| formula | system | theory | remark | orders of magnitude by which uptake on W(110) is faster than on Si3N4 at 150 °C | orders of magnitude by which uptake on W(110) is faster than on Si3N4 at 250 °C | orders of magnitude by which uptake on W(110) is faster than on Si3N4 at 350 °C |
|---|---|---|---|---|---|---|
| bare W(110) versus amorphous Si3N4 with 4.3 NH2 and 4.3 NH per nm² | initial uptake of Mo(CO)6 after the inhibitor N,N-dimethylaniline (100 Pa; a layer with a one-molecule gap in each cell wherever it stays), precursor gas at 10 Pa | transition-state theory on optB88-vdW//r2SCAN+rVV10 (no better than guessing on published processes) | r2SCAN+rVV10 missed its lab check on sticking probabilities; first steps on ideal surfaces, not a film's selectivity; one patch of a glass that a learned potential made; the slab has a lower form; this approach missed its lab check on selectivity; uptake on W(110) may be too high | 10.4 | 9.2 | 8.4 |